r2SCAN+rVV10 gives the reaction Ge-Se + H2O → Ge-OH + H-Se of one molecule with one Ge-Se bond in GeSe2 in non-crystalline form (one bond selected for low ETS, r = 2.41 Å, CN(attacked Ge) = 4 Se, CN(leaving Se) = 2 Ge, θ(Ge–Se–Ge) = 108°) (remark: a learned potential made the glass) a zero-point energy correction to the pre-reaction complex energy (relative to the free gas and the empty glass) of 0.07 eV and a ΔZPE of reaction (vs. free molecule + bare glass) of 0.00 eV. HSE06 on r2SCAN geometries gives an O atom (bonded to 1 Ga and 2 Zn; 2.46 Å from the defect) at interstitial H (charge -1; as H on metal; nearest metals Zn at 1.6 Å, Zn at 1.8 Å, Ga at 2.5 Å, Zn at 3.1 Å and In at 3.2 Å) in amorphous In-Ga-Zn oxide (In:Ga:Zn = 1:3:6) (remark: such values missed their lab check; a learned potential made the glass; usually not the lowest form at this charge) an oxygen-17 quadrupolar coupling C_Q of -3.89 MHz. r2SCAN-D4//ωB97X-D3(BJ) predicts that gaseous MoCl5(NiPr2) (name: pentachloro(diisopropylamido)molybdenum) (remark: not checked against measurements) has a vertical electron affinity EA_v of 3.31 eV. r2SCAN+rVV10 gives a surface O atom (bonded to Hf, and to Zr of the adsorbate; level with the adsorbate-free surface's top heavy atom) beside the adsorbed product of the step O-H* + ZrCl4 → O-ZrCl3* + HCl on amorphous HfO2 with a surface OH density of 6.7 nm⁻² (at a coverage of 0.84/nm²) (remark: one small patch, and a learned potential made the glass; the product may have lower forms) an O–Hf bond length of 2.05 Å and an interatomic distance of the O-Zr bond (substrate to adsorbate) of 1.86 Å. HSE06 ΔSCF on r2SCAN geometries predicts that a Zn atom (neighbours O at 1.91, 1.97, 2.00 and 2.04 Å; nearest metal Zn at 2.66 Å) in a-InZnO (In:Zn = 1:5) (pristine structure from quench run 4) (remark: not checked against measurements; a learned potential made the glass) has a Zn 2p XPS binding energy shift vs. the mean over Zn atoms in the defect-free film of -0.10 eV. RPBE on rescaled r2SCAN geometries gives O trapped at a vacancy of C in Ti3SiC2 in P63/mmc (O next to 6 Ti, including the vacancy's formation, O taken from O2 gas, removed C referred to the pure element) (remark: not checked against measurements) a solution energy without ZPE correction of -2.93 eV and an impurity solution energy after r2SCAN zero-point correction of -2.90 eV. ωB97X-D3(BJ) gives Ir(Me-amd)(CO)2 + H2O → IrH(Me-amd)(OH)(CO)2 (oxidative addition, gas phase) (Me-amd: N,N'-dimethylacetamidinate) a Hirshfeld atomic charge on iridium in reactant 1 of 0.06 e, a length of the reacting O–H bond in the second reactant of 0.96 Å, a Mayer bond order in reactant 2 of the O–H bond involved in the reaction of 1.00 and a q(O) (Hirshfeld, second reactant) of -0.33 e. rev-vdW-DF2 gives the reaction 3 MoO2Br2(g) + 8 CH3OH(g) → Mo(s) + 2 MoOBr3(g) + 8 HCHO(g) + 4 H2(g) + 4 H2O(g) (remark: this method missed its lab check, putting depositions too far uphill) a ΔEel for the reaction of 9.83 eV, a Gibbs free energy of reaction at 200 °C and 1 bar partial pressure of each gas of 3.81 eV, a Gibbs free energy of reaction at 300 °C and 1 bar partial pressure of each gas of 2.85 eV and a Gibbs free energy of reaction at 400 °C and 1 bar partial pressure of each gas of 1.89 eV.